Relaxed structures from a DFT study of these cases:
- a 2-atom Bi cluster on bare β-Si3N4(0001)
- a single Bi adatom on bare β-Si3N4(0001)
- a 3-atom Bi cluster on bare β-Si3N4(0001)
- a 4-atom Bi cluster on bare β-Si3N4(0001)
- a 5-atom Bi cluster on bare β-Si3N4(0001)
- a 6-atom Bi cluster on bare β-Si3N4(0001)

They can include metastable forms and reference structures, such as a clean host or a free molecule. Learned potentials proposed many of the starting structures, and made any amorphous part.

A slab (Bi2H18N60Si45), relaxed in rev-vdW-DF2 with the first 60 atoms held:
125
Lattice="13.1581 0 0 -6.5791 11.3953 0 0 0 25.8" pbc="T T F"
H 10.907 0.976 2
H 6.859 1.36 2
H 1.971 1.461 2
H 4.328 4.775 2
H 0.28 5.159 2
H 8.55 5.26 2
H -2.251 8.573 2
H 6.859 8.957 2
H 1.971 9.058 2
H 4.547 1.866 2.36
H -0.658 2.726 2.36
H 9.269 3.005 2.36
H -2.032 5.664 2.36
H 5.922 6.525 2.36
H 2.69 6.803 2.36
H 4.547 9.463 2.36
H -0.657 10.323 2.36
H -3.889 10.601 2.36
N 8.772 0 3.197
Si 10.487 0.212 3.197
Si 7.731 1.379 3.197
Si 1.52 2.207 3.197
N -0.204 2.392 3.197
N 4.609 2.426 3.197
N 8.752 2.779 3.197
N 2.193 3.798 3.197
Si 3.908 4.011 3.197
Si 1.152 5.177 3.197
Si 8.099 6.006 3.197
N -1.97 6.225 3.197
N 6.376 6.19 3.197
N 2.173 6.577 3.197
N -4.386 7.597 3.197
Si -2.672 7.809 3.197
Si 7.731 8.975 3.197
Si 1.52 9.804 3.197
N -0.204 9.989 3.197
N 4.609 10.023 3.197
N -4.406 10.375 3.197
N 4.386 0 4.649
N 10.985 1.02 4.649
N 1.97 1.372 4.649
N 6.782 1.406 4.649
Si 5.059 1.591 4.649
Si -1.152 2.42 4.649
Si 9.251 3.586 4.649
N -2.193 3.798 4.649
N 4.406 4.818 4.649
N 0.203 5.205 4.649
N 8.549 5.171 4.649
Si -1.52 5.39 4.649
Si 5.427 6.218 4.649
Si 2.672 7.384 4.649
N 4.386 7.597 4.649
N -2.173 8.617 4.649
N 1.97 8.969 4.649
N 6.782 9.003 4.649
Si 5.059 9.188 4.649
Si -1.152 10.017 4.649
Si -3.908 11.183 4.649
Si 10.502 0.189 6.091
Si 7.744 1.388 6.087
Si 1.48 2.2 6.089
N -0.249 2.36 6.137
N 4.656 2.424 6.119
N 8.738 2.821 6.127
N 2.188 3.787 6.135
Si 3.919 3.988 6.084
Si 1.164 5.194 6.108
Si 8.072 5.998 6.087
N 6.35 6.143 6.127
N -1.939 6.22 6.132
N 2.18 6.594 6.114
N 8.761 7.594 6.13
Si -2.673 7.794 6.07
Si 7.74 9.005 6.085
Si 1.492 9.782 6.129
N -0.233 9.963 6.115
N 4.664 10.017 6.127
N -4.427 10.419 6.123
N 2.2 11.384 6.135
N -2.276 8.662 7.517
N 4.372 0.02 7.579
N 10.889 1.018 7.587
N 6.806 1.304 7.553
N 1.993 1.423 7.568
Si 5.082 1.593 7.649
N 4.32 4.833 7.563
N 0.243 5.164 7.581
N 8.632 5.248 7.579
Si -1.477 5.374 7.614
Si 2.697 7.402 7.597
N 4.41 7.601 7.595
N 6.821 8.934 7.572
N 1.979 8.987 7.594
Si -1.155 10.046 7.639
Si -3.909 11.209 7.646
Si -1.178 2.388 7.679
Si 9.232 3.584 7.669
N -2.197 3.808 7.661
Si 5.413 6.197 7.651
Si 5.082 9.19 7.657
Si 7.941 1.394 8.825
Si 1.339 2.342 8.844
Si 3.849 3.769 8.814
Si 7.922 6.157 8.83
Si -2.692 7.724 8.842
Si -5.222 9.079 8.843
Si 3.807 11.338 8.836
N 2.257 6.53 9.009
N -0.254 2.388 9.098
N 4.652 2.396 9.072
N 8.733 2.787 9.069
Si 1.164 5.224 9.069
N 6.333 6.207 9.082
N -1.87 6.304 9.068
Si 1.315 9.694 9.09
N -0.319 9.919 9.066
N 4.648 9.978 9.087
N -4.344 10.408 9.086
N 2.194 3.773 9.308
N -4.366 7.608 9.315
N 2.146 11.332 9.314
Bi -0.625 5.872 10.945
Bi 1.943 7.739 10.863

A slab (Bi2H18N60Si45), relaxed in PBEsol with the first 60 atoms held:
125
Lattice="13.1581 0 0 -6.5791 11.3953 0 0 0 25.8" pbc="T T F"
H 10.907 0.976 2
H 6.859 1.36 2
H 1.971 1.461 2
H 4.328 4.775 2
H 0.28 5.159 2
H 8.55 5.26 2
H -2.251 8.573 2
H 6.859 8.957 2
H 1.971 9.058 2
H 4.547 1.866 2.36
H -0.658 2.726 2.36
H 9.269 3.005 2.36
H -2.032 5.664 2.36
H 5.922 6.525 2.36
H 2.69 6.803 2.36
H 4.547 9.463 2.36
H -0.657 10.323 2.36
H -3.889 10.601 2.36
N 8.772 0 3.197
Si 10.487 0.212 3.197
Si 7.731 1.379 3.197
Si 1.52 2.207 3.197
N -0.204 2.392 3.197
N 4.609 2.426 3.197
N 8.752 2.779 3.197
N 2.193 3.798 3.197
Si 3.908 4.011 3.197
Si 1.152 5.177 3.197
Si 8.099 6.006 3.197
N -1.97 6.225 3.197
N 6.376 6.19 3.197
N 2.173 6.577 3.197
N -4.386 7.597 3.197
Si -2.672 7.809 3.197
Si 7.731 8.975 3.197
Si 1.52 9.804 3.197
N -0.204 9.989 3.197
N 4.609 10.023 3.197
N -4.406 10.375 3.197
N 4.386 0 4.649
N 10.985 1.02 4.649
N 1.97 1.372 4.649
N 6.782 1.406 4.649
Si 5.059 1.591 4.649
Si -1.152 2.42 4.649
Si 9.251 3.586 4.649
N -2.193 3.798 4.649
N 4.406 4.818 4.649
N 0.203 5.205 4.649
N 8.549 5.171 4.649
Si -1.52 5.39 4.649
Si 5.427 6.218 4.649
Si 2.672 7.384 4.649
N 4.386 7.597 4.649
N -2.173 8.617 4.649
N 1.97 8.969 4.649
N 6.782 9.003 4.649
Si 5.059 9.188 4.649
Si -1.152 10.017 4.649
Si -3.908 11.183 4.649
N 8.768 0.007 6.129
Si 10.504 0.187 6.106
Si 7.743 1.405 6.082
Si 1.504 2.211 6.074
N -0.219 2.371 6.108
N 4.652 2.418 6.121
N 8.736 2.827 6.122
N 2.196 3.803 6.137
Si 3.928 3.99 6.083
Si 1.165 5.208 6.083
Si 8.07 6.005 6.082
N -1.921 6.219 6.122
N 6.347 6.151 6.12
N 2.158 6.621 6.122
N -4.385 7.597 6.131
Si -2.656 7.79 6.083
Si 7.738 9 6.084
Si 1.496 9.807 6.08
N -0.233 9.955 6.117
N 4.652 10.014 6.117
N -4.423 10.42 6.121
N 2.035 9.036 7.546
N 4.389 0 7.603
N 10.916 1.037 7.559
N 6.812 1.347 7.561
N 2.023 1.437 7.553
Si 5.075 1.585 7.65
Si -1.18 2.403 7.588
Si 9.248 3.606 7.643
N -2.188 3.804 7.61
N 4.322 4.842 7.556
N 0.233 5.123 7.565
N 8.607 5.238 7.561
Si 5.413 6.221 7.647
Si 2.677 7.413 7.644
N 4.389 7.603 7.598
N -2.26 8.637 7.56
N 6.803 8.914 7.553
Si -1.154 10.007 7.65
Si -3.906 11.193 7.648
Si -1.503 5.394 7.651
Si 5.058 9.204 7.662
Si 7.974 1.437 8.802
Si 1.364 2.382 8.79
Si 3.874 3.789 8.811
Si 1.375 5.287 8.816
Si 7.906 6.167 8.806
Si -2.72 7.575 8.807
Si -5.223 9.07 8.809
Si 1.365 9.98 8.793
Si 10.568 0.103 9
N -0.242 2.375 9.03
N 4.612 2.384 9.067
N 8.777 2.819 9.069
N -1.944 6.189 9.075
N 6.321 6.173 9.071
N 2.204 6.638 9.072
N -0.226 9.979 9.054
N 4.668 10.018 9.065
N -4.4 10.429 9.069
N 8.79 0.002 9.289
N 2.19 3.816 9.302
N 8.764 7.606 9.297
Bi 11.24 1.97 10.882
Bi -1.517 3.508 12.984

A slab (Bi2H18N60Si45), relaxed in rev-vdW-DF2 with the first 60 atoms held:
125
Lattice="13.1581 0 0 -6.5791 11.3953 0 0 0 25.8" pbc="T T F"
H 10.907 0.976 2
H 6.859 1.36 2
H 1.971 1.461 2
H 4.328 4.775 2
H 0.28 5.159 2
H 8.55 5.26 2
H -2.251 8.573 2
H 6.859 8.957 2
H 1.971 9.058 2
H 4.547 1.866 2.36
H -0.658 2.726 2.36
H 9.269 3.005 2.36
H -2.032 5.664 2.36
H 5.922 6.525 2.36
H 2.69 6.803 2.36
H 4.547 9.463 2.36
H -0.657 10.323 2.36
H -3.889 10.601 2.36
N 8.772 0 3.197
Si 10.487 0.212 3.197
Si 7.731 1.379 3.197
Si 1.52 2.207 3.197
N -0.204 2.392 3.197
N 4.609 2.426 3.197
N 8.752 2.779 3.197
N 2.193 3.798 3.197
Si 3.908 4.011 3.197
Si 1.152 5.177 3.197
Si 8.099 6.006 3.197
N -1.97 6.225 3.197
N 6.376 6.19 3.197
N 2.173 6.577 3.197
N -4.386 7.597 3.197
Si -2.672 7.809 3.197
Si 7.731 8.975 3.197
Si 1.52 9.804 3.197
N -0.204 9.989 3.197
N 4.609 10.023 3.197
N -4.406 10.375 3.197
N 4.386 0 4.649
N 10.985 1.02 4.649
N 1.97 1.372 4.649
N 6.782 1.406 4.649
Si 5.059 1.591 4.649
Si -1.152 2.42 4.649
Si 9.251 3.586 4.649
N -2.193 3.798 4.649
N 4.406 4.818 4.649
N 0.203 5.205 4.649
N 8.549 5.171 4.649
Si -1.52 5.39 4.649
Si 5.427 6.218 4.649
Si 2.672 7.384 4.649
N 4.386 7.597 4.649
N -2.173 8.617 4.649
N 1.97 8.969 4.649
N 6.782 9.003 4.649
Si 5.059 9.188 4.649
Si -1.152 10.017 4.649
Si -3.908 11.183 4.649
N 8.77 0.006 6.13
Si 10.506 0.188 6.111
Si 7.744 1.406 6.087
Si 1.502 2.211 6.08
N -0.222 2.369 6.115
N 4.653 2.416 6.127
N 8.738 2.828 6.129
N 2.196 3.803 6.136
Si 3.929 3.989 6.089
Si 1.165 5.209 6.089
Si 8.069 6.003 6.088
N -1.921 6.217 6.128
N 6.345 6.151 6.126
N 2.159 6.623 6.127
N -4.386 7.596 6.132
Si -2.656 7.789 6.088
Si 7.737 9.001 6.09
Si 1.495 9.806 6.086
N -0.235 9.955 6.124
N 4.654 10.012 6.123
N -4.423 10.421 6.127
N 4.388 -0.001 7.611
N 10.919 1.028 7.575
N 2.02 1.44 7.564
N 6.816 1.35 7.572
Si -1.179 2.4 7.602
N -2.189 3.803 7.62
N 4.324 4.833 7.569
N 0.238 5.129 7.577
N 8.6 5.24 7.574
N 4.388 7.601 7.605
N -2.261 8.632 7.57
N 6.808 8.919 7.565
N 2.027 9.037 7.56
Si 5.08 1.584 7.66
Si 9.246 3.61 7.655
Si -1.498 5.392 7.66
Si 5.41 6.215 7.657
Si 2.674 7.416 7.655
Si 5.063 9.2 7.67
Si -1.159 10.001 7.66
Si -3.909 11.198 7.657
Si 7.958 1.443 8.836
Si 1.37 2.365 8.826
Si 3.887 3.796 8.846
Si 7.909 6.154 8.841
Si -2.71 7.587 8.84
Si -5.237 9.077 8.843
Si 1.36 9.963 8.828
Si 1.362 5.289 8.85
Si 10.567 0.095 9.019
N -0.239 2.385 9.044
N 4.615 2.38 9.083
N 8.778 2.82 9.087
N -1.946 6.188 9.086
N 6.318 6.176 9.086
N 2.206 6.637 9.088
N -0.236 9.974 9.072
N 4.665 10.009 9.08
N -4.401 10.434 9.085
N 8.784 0 9.303
N 2.194 3.814 9.317
N 8.763 7.607 9.312
Bi 11.223 1.975 10.943
Bi -1.511 3.595 13.008

A slab (Bi3H18N60Si45, net moment 1 μB), relaxed in r2SCAN+rVV10 with the first 60 atoms held:
126
Lattice="13.1581 0 0 -6.5791 11.3953 0 0 0 25.8" pbc="T T F"
H 10.907 0.976 2
H 6.859 1.36 2
H 1.971 1.461 2
H 4.328 4.775 2
H 0.28 5.159 2
H 8.55 5.26 2
H -2.251 8.573 2
H 6.859 8.957 2
H 1.971 9.058 2
H 4.547 1.866 2.36
H -0.658 2.726 2.36
H 9.269 3.005 2.36
H -2.032 5.664 2.36
H 5.922 6.525 2.36
H 2.69 6.803 2.36
H 4.547 9.463 2.36
H -0.657 10.323 2.36
H -3.889 10.601 2.36
N 8.772 0 3.197
Si 10.487 0.212 3.197
Si 7.731 1.379 3.197
Si 1.52 2.207 3.197
N -0.204 2.392 3.197
N 4.609 2.426 3.197
N 8.752 2.779 3.197
N 2.193 3.798 3.197
Si 3.908 4.011 3.197
Si 1.152 5.177 3.197
Si 8.099 6.006 3.197
N -1.97 6.225 3.197
N 6.376 6.19 3.197
N 2.173 6.577 3.197
N -4.386 7.597 3.197
Si -2.672 7.809 3.197
Si 7.731 8.975 3.197
Si 1.52 9.804 3.197
N -0.204 9.989 3.197
N 4.609 10.023 3.197
N -4.406 10.375 3.197
N 4.386 0 4.649
N 10.985 1.02 4.649
N 1.97 1.372 4.649
N 6.782 1.406 4.649
Si 5.059 1.591 4.649
Si -1.152 2.42 4.649
Si 9.251 3.586 4.649
N -2.193 3.798 4.649
N 4.406 4.818 4.649
N 0.203 5.205 4.649
N 8.549 5.171 4.649
Si -1.52 5.39 4.649
Si 5.427 6.218 4.649
Si 2.672 7.384 4.649
N 4.386 7.597 4.649
N -2.173 8.617 4.649
N 1.97 8.969 4.649
N 6.782 9.003 4.649
Si 5.059 9.188 4.649
Si -1.152 10.017 4.649
Si -3.908 11.183 4.649
Si 10.491 0.187 6.069
Si 7.731 1.398 6.109
Si 1.489 2.205 6.073
N -0.231 2.357 6.112
N 4.641 2.417 6.112
N 8.748 2.803 6.103
N 2.191 3.798 6.122
Si 3.921 3.986 6.069
Si 1.169 5.207 6.071
Si 8.065 6.001 6.092
N -1.923 6.218 6.114
N 6.344 6.156 6.112
N 2.16 6.619 6.113
N -4.383 7.592 6.122
Si -2.657 7.784 6.073
Si 7.746 8.997 6.072
Si 1.484 9.804 6.072
N -0.24 9.958 6.117
N 4.652 10.018 6.109
N -4.422 10.418 6.113
N 2.184 11.391 6.118
N 10.892 1.04 7.535
N 4.32 4.835 7.539
N 0.241 5.141 7.547
N 6.813 8.917 7.538
N 2.005 9.029 7.542
N 4.377 -0.001 7.599
N 2.01 1.439 7.553
N 6.81 1.379 7.577
Si 5.08 1.575 7.621
Si -1.172 2.396 7.629
Si 9.285 3.606 7.561
N -2.171 3.805 7.577
N 8.587 5.211 7.555
Si -1.489 5.386 7.631
Si 5.408 6.223 7.631
Si 2.671 7.418 7.634
N 4.38 7.607 7.581
N -2.254 8.617 7.553
Si 5.083 9.185 7.633
Si -1.177 10.002 7.642
Si -3.919 11.201 7.64
Si 1.317 2.364 8.791
Si 3.841 3.794 8.776
Si 1.371 5.282 8.796
Si -2.727 7.559 8.792
Si -5.204 9.034 8.784
Si 1.337 9.967 8.787
Si 3.843 11.367 8.769
Si 7.928 6.055 8.913
N -0.262 2.384 9.047
N 4.592 2.397 9.031
N 8.8 2.771 8.961
N -1.943 6.181 9.045
N 6.323 6.195 9.026
N 2.197 6.627 9.046
N -0.247 9.983 9.043
N 4.657 10.011 9.03
N -4.406 10.401 9.036
Si 7.724 1.451 9.062
N 2.194 11.387 9.23
N 2.174 3.808 9.265
N 8.767 7.579 9.265
Bi 8.577 3.995 10.772
Bi 6.366 1.996 11.279
Bi 9.185 1.706 12.549

A slab (Bi3H18N60Si45, net moment 1 μB), relaxed in r2SCAN+rVV10 with the first 60 atoms held:
126
Lattice="13.1581 0 0 -6.5791 11.3953 0 0 0 25.8" pbc="T T F"
H 10.907 0.976 2
H 6.859 1.36 2
H 1.971 1.461 2
H 4.328 4.775 2
H 0.28 5.159 2
H 8.55 5.26 2
H -2.251 8.573 2
H 6.859 8.957 2
H 1.971 9.058 2
H 4.547 1.866 2.36
H -0.658 2.726 2.36
H 9.269 3.005 2.36
H -2.032 5.664 2.36
H 5.922 6.525 2.36
H 2.69 6.803 2.36
H 4.547 9.463 2.36
H -0.657 10.323 2.36
H -3.889 10.601 2.36
N 8.772 0 3.197
Si 10.487 0.212 3.197
Si 7.731 1.379 3.197
Si 1.52 2.207 3.197
N -0.204 2.392 3.197
N 4.609 2.426 3.197
N 8.752 2.779 3.197
N 2.193 3.798 3.197
Si 3.908 4.011 3.197
Si 1.152 5.177 3.197
Si 8.099 6.006 3.197
N -1.97 6.225 3.197
N 6.376 6.19 3.197
N 2.173 6.577 3.197
N -4.386 7.597 3.197
Si -2.672 7.809 3.197
Si 7.731 8.975 3.197
Si 1.52 9.804 3.197
N -0.204 9.989 3.197
N 4.609 10.023 3.197
N -4.406 10.375 3.197
N 4.386 0 4.649
N 10.985 1.02 4.649
N 1.97 1.372 4.649
N 6.782 1.406 4.649
Si 5.059 1.591 4.649
Si -1.152 2.42 4.649
Si 9.251 3.586 4.649
N -2.193 3.798 4.649
N 4.406 4.818 4.649
N 0.203 5.205 4.649
N 8.549 5.171 4.649
Si -1.52 5.39 4.649
Si 5.427 6.218 4.649
Si 2.672 7.384 4.649
N 4.386 7.597 4.649
N -2.173 8.617 4.649
N 1.97 8.969 4.649
N 6.782 9.003 4.649
Si 5.059 9.188 4.649
Si -1.152 10.017 4.649
Si -3.908 11.183 4.649
Si 10.506 0.189 6.112
Si 7.755 1.395 6.085
Si 1.493 2.211 6.068
N -0.222 2.376 6.105
N 4.62 2.422 6.111
N 8.743 2.819 6.105
N 2.187 3.804 6.135
Si 3.91 3.997 6.066
Si 1.164 5.213 6.073
Si 8.066 5.999 6.075
N -1.929 6.215 6.116
N 6.344 6.152 6.116
N 2.178 6.606 6.112
N 8.766 7.591 6.13
Si -2.664 7.783 6.07
Si 7.734 9.002 6.082
Si 1.498 9.81 6.07
N -0.237 9.96 6.115
N 4.652 10.013 6.112
N -4.416 10.419 6.12
N 2.192 11.393 6.098
N 2.044 1.449 7.549
N 6.809 1.392 7.515
N 4.335 4.826 7.542
N -2.279 8.635 7.541
N 2.005 9.003 7.522
N 4.397 0.007 7.633
N 10.915 1.039 7.551
Si 5.106 1.577 7.576
Si -1.179 2.385 7.6
Si 9.256 3.582 7.599
N -2.191 3.801 7.619
N 0.235 5.142 7.551
N 8.593 5.216 7.553
Si -1.501 5.386 7.64
Si 5.412 6.231 7.638
Si 2.685 7.413 7.632
N 4.394 7.613 7.607
N 6.805 8.926 7.551
Si -1.161 9.986 7.641
Si -3.905 11.201 7.641
Si 5.051 9.236 7.676
Si 1.339 2.365 8.782
Si 3.865 3.825 8.801
Si 1.374 5.273 8.796
Si 7.906 6.156 8.792
Si -2.723 7.581 8.791
Si -5.231 9.08 8.803
Si 1.354 9.95 8.765
Si 10.509 0.161 9.048
Si 7.708 1.386 9.009
N -0.237 2.441 9.013
N 4.687 2.44 9.043
N 8.745 2.746 8.997
N -1.956 6.197 9.045
N 2.23 6.598 9.043
N -0.24 9.887 9.038
N 4.659 10.081 9.042
N 6.325 6.149 9.05
N -4.394 10.427 9.051
N 2.155 11.359 9.176
N 2.205 3.798 9.273
N 8.757 7.605 9.256
Bi 10.275 2.495 10.629
Bi 5.785 1.223 10.79
Bi 7.808 2.739 12.44

A slab (Bi3H18N60Si45, net moment 1 μB), relaxed in r2SCAN+rVV10 with the first 60 atoms held:
126
Lattice="13.1581 0 0 -6.5791 11.3953 0 0 0 25.8" pbc="T T F"
H 10.907 0.976 2
H 6.859 1.36 2
H 1.971 1.461 2
H 4.328 4.775 2
H 0.28 5.159 2
H 8.55 5.26 2
H -2.251 8.573 2
H 6.859 8.957 2
H 1.971 9.058 2
H 4.547 1.866 2.36
H -0.658 2.726 2.36
H 9.269 3.005 2.36
H -2.032 5.664 2.36
H 5.922 6.525 2.36
H 2.69 6.803 2.36
H 4.547 9.463 2.36
H -0.657 10.323 2.36
H -3.889 10.601 2.36
N 8.772 0 3.197
Si 10.487 0.212 3.197
Si 7.731 1.379 3.197
Si 1.52 2.207 3.197
N -0.204 2.392 3.197
N 4.609 2.426 3.197
N 8.752 2.779 3.197
N 2.193 3.798 3.197
Si 3.908 4.011 3.197
Si 1.152 5.177 3.197
Si 8.099 6.006 3.197
N -1.97 6.225 3.197
N 6.376 6.19 3.197
N 2.173 6.577 3.197
N -4.386 7.597 3.197
Si -2.672 7.809 3.197
Si 7.731 8.975 3.197
Si 1.52 9.804 3.197
N -0.204 9.989 3.197
N 4.609 10.023 3.197
N -4.406 10.375 3.197
N 4.386 0 4.649
N 10.985 1.02 4.649
N 1.97 1.372 4.649
N 6.782 1.406 4.649
Si 5.059 1.591 4.649
Si -1.152 2.42 4.649
Si 9.251 3.586 4.649
N -2.193 3.798 4.649
N 4.406 4.818 4.649
N 0.203 5.205 4.649
N 8.549 5.171 4.649
Si -1.52 5.39 4.649
Si 5.427 6.218 4.649
Si 2.672 7.384 4.649
N 4.386 7.597 4.649
N -2.173 8.617 4.649
N 1.97 8.969 4.649
N 6.782 9.003 4.649
Si 5.059 9.188 4.649
Si -1.152 10.017 4.649
Si -3.908 11.183 4.649
N 8.779 0.001 6.118
Si 10.502 0.186 6.07
Si 7.744 1.395 6.072
Si 1.487 2.203 6.076
N -0.235 2.359 6.115
N 4.651 2.417 6.114
N 8.727 2.819 6.111
N 2.183 3.793 6.126
Si 3.912 3.986 6.07
Si 1.153 5.197 6.104
Si 8.074 6.011 6.069
N -1.956 6.213 6.102
N 6.35 6.153 6.109
N 2.174 6.595 6.1
N -4.391 7.605 6.117
Si -2.662 7.793 6.094
Si 7.75 9.009 6.071
Si 1.5 9.802 6.098
N -0.224 9.97 6.116
N 4.655 10.016 6.112
N -4.414 10.426 6.121
N 10.913 1.018 7.546
N 6.81 1.3 7.549
N 4.304 4.845 7.534
N 8.605 5.241 7.54
N -2.228 8.612 7.548
N 6.821 8.945 7.543
N 2.013 9.008 7.534
N 4.393 0 7.628
N 2.009 1.444 7.559
Si 5.081 1.592 7.642
Si -1.175 2.399 7.634
Si 9.233 3.607 7.632
N 10.954 3.781 7.581
N 0.22 5.202 7.562
Si -1.525 5.357 7.572
Si 5.417 6.193 7.629
Si 2.707 7.412 7.551
N 4.412 7.603 7.586
Si 5.096 9.186 7.628
Si -1.17 9.999 7.6
Si -3.91 11.216 7.65
Si 7.983 1.427 8.767
Si 1.334 2.403 8.793
Si 3.818 3.79 8.77
Si 7.915 6.185 8.769
Si -5.203 9.06 8.795
Si 3.857 11.367 8.789
N -0.253 2.407 9.043
N 4.621 2.424 9.027
N 8.752 2.81 9.03
Si 1.13 5.312 9.049
N -2.031 6.191 8.974
N 6.333 6.16 9.035
N 2.215 6.612 8.981
Si -2.637 7.78 9.018
Si 1.51 9.713 9.05
N -0.189 9.864 9.02
N 4.656 9.995 9.041
N -4.392 10.419 9.053
N 2.168 3.838 9.265
N 8.752 7.605 9.256
N 2.198 11.377 9.251
Bi -0.823 5.877 10.814
Bi 2.519 7.906 10.751
Bi -1.163 9.032 10.843

A slab (Bi3H18N60Si45, net moment 1 μB), relaxed in r2SCAN+rVV10 with the first 60 atoms held:
126
Lattice="13.1581 0 0 -6.5791 11.3953 0 0 0 25.8" pbc="T T F"
H 10.907 0.976 2
H 6.859 1.36 2
H 1.971 1.461 2
H 4.328 4.775 2
H 0.28 5.159 2
H 8.55 5.26 2
H -2.251 8.573 2
H 6.859 8.957 2
H 1.971 9.058 2
H 4.547 1.866 2.36
H -0.658 2.726 2.36
H 9.269 3.005 2.36
H -2.032 5.664 2.36
H 5.922 6.525 2.36
H 2.69 6.803 2.36
H 4.547 9.463 2.36
H -0.657 10.323 2.36
H -3.889 10.601 2.36
N 8.772 0 3.197
Si 10.487 0.212 3.197
Si 7.731 1.379 3.197
Si 1.52 2.207 3.197
N -0.204 2.392 3.197
N 4.609 2.426 3.197
N 8.752 2.779 3.197
N 2.193 3.798 3.197
Si 3.908 4.011 3.197
Si 1.152 5.177 3.197
Si 8.099 6.006 3.197
N -1.97 6.225 3.197
N 6.376 6.19 3.197
N 2.173 6.577 3.197
N -4.386 7.597 3.197
Si -2.672 7.809 3.197
Si 7.731 8.975 3.197
Si 1.52 9.804 3.197
N -0.204 9.989 3.197
N 4.609 10.023 3.197
N -4.406 10.375 3.197
N 4.386 0 4.649
N 10.985 1.02 4.649
N 1.97 1.372 4.649
N 6.782 1.406 4.649
Si 5.059 1.591 4.649
Si -1.152 2.42 4.649
Si 9.251 3.586 4.649
N -2.193 3.798 4.649
N 4.406 4.818 4.649
N 0.203 5.205 4.649
N 8.549 5.171 4.649
Si -1.52 5.39 4.649
Si 5.427 6.218 4.649
Si 2.672 7.384 4.649
N 4.386 7.597 4.649
N -2.173 8.617 4.649
N 1.97 8.969 4.649
N 6.782 9.003 4.649
Si 5.059 9.188 4.649
Si -1.152 10.017 4.649
Si -3.908 11.183 4.649
N 8.776 0.003 6.092
Si 10.5 0.184 6.087
Si 7.754 1.388 6.057
Si 1.506 2.212 6.067
N -0.211 2.389 6.096
N 4.632 2.416 6.107
N 8.748 2.817 6.125
N 2.199 3.802 6.132
Si 3.928 3.988 6.074
Si 1.169 5.2 6.068
Si 8.067 6.004 6.076
N -1.935 6.21 6.12
N 6.346 6.161 6.119
N 2.181 6.592 6.1
N 8.765 7.596 6.14
Si -2.655 7.791 6.081
Si 7.737 9.008 6.081
Si 1.492 9.799 6.103
N -0.23 9.968 6.108
N 4.649 10.008 6.12
N -4.419 10.415 6.116
N 10.985 1.008 7.512
N 2.038 1.431 7.534
N 6.792 1.405 7.506
N 4.346 4.827 7.549
N 0.235 5.134 7.545
N -2.248 8.637 7.544
N 2.014 8.997 7.524
Si 5.065 1.579 7.624
Si -1.145 2.394 7.593
Si 9.26 3.605 7.626
N -2.188 3.789 7.635
N 8.588 5.218 7.561
Si -1.496 5.384 7.642
Si 5.413 6.212 7.644
Si 2.661 7.412 7.6
N 4.39 7.603 7.633
N 6.798 8.957 7.565
Si 5.049 9.196 7.637
Si -3.881 11.199 7.633
N -2.173 11.387 7.598
Si -1.111 10.003 7.667
Si 7.911 1.376 8.744
Si 1.38 2.354 8.783
Si 3.894 3.777 8.799
Si 1.388 5.242 8.782
Si 7.925 6.184 8.792
Si -2.677 7.599 8.803
Si -5.194 9.082 8.793
Si 10.526 0.236 8.998
N -0.205 2.425 9.007
N 4.64 2.385 9.043
N -1.954 6.187 9.049
N 2.233 6.578 9.014
Si 1.449 9.762 9.013
N -0.191 9.905 9.037
N -4.393 10.442 9.048
N 2.181 11.392 9.045
N 8.752 2.77 9.073
N 6.345 6.198 9.05
N 4.601 10.059 9.065
N 2.217 3.792 9.271
N -4.369 7.617 9.258
Bi 10.473 2.255 10.691
Bi 3.436 8.952 10.706
Bi 9.276 0.018 12.413
